DFT results

[HSE06-D3(BJ)//r2SCAN+rVV10 with a CCSD(T) cluster correction] Si(110) with chlorine termination, reaction AsH3(g) + Cl* → AsH2* + HCl(g) (exchange with a surface group; the two bonds swap partners) at a surface Si atom, computational cell spanning 1.25 nm^2 (remark: not checked against measurements; includes the strain of a crowded layer): ΔE‡ relative to the adsorbed reactants = 3.31 eV, transition-state energy relative to the separated reactants = 3.13 eV
[r2SCAN+rVV10] amorphous SiO2 with 4.1 OH per nm², reaction O-[C3H9Si]* + Ru(acac)3 → O-Ru(acac)2* + [C3H9Si]acac (Ru(acac)3 = tris(acetylacetonato)ruthenium) at a full inhibitor layer of (dimethylamino)trimethylsilane (bound by SiMe3(NMe2) + H* → SiC3H9* + C2H7N; 2.8 per nm²), 1.45 nm² cell (remark: not checked against measurements; crowded by its periodic images; from a constrained structure, not a true saddle; one patch of a glass that a learned potential made; the slab has a lower form): energy barrier with respect to the adsorbed state = 4.08 eV
[r2SCAN+rVV10] β-Si3N4(0001) with 6.0 NH2 and 6.0 NH per nm², etch step (*N)2(*NH)Si(CH3) + HF(g) + H2O(g) → (*N)2(*NH)SiF + CH4(g) + H2O(g) (HF replacing CH3, with H2O as the proton's relay), 1.50 nm² cell (remark: this method missed its lab check on barriers): reaction barrier measured from the adsorbed initial state = 1.96 eV, transition-state energy relative to the separated reactants = 0.61 eV, energy barrier for the reverse reaction, starting from an intermediate = 3.06 eV
[rev-vdW-DF2//r2SCAN+rVV10] bare TiN(100), reaction MoCl5 → MoCl4* + Cl* at a full inhibitor layer of butanal (bound by butanal → C4H7O* + ½ H2; 5.6 per nm²), less one molecule per cell,, 1.78 nm² cell (remark: not checked against measurements; from a constrained structure, not a true saddle; its electronic state is in doubt; the adsorbed precursor is ionized, so this holds only at about one per cell): energy barrier with respect to the adsorbed state = 0.66 eV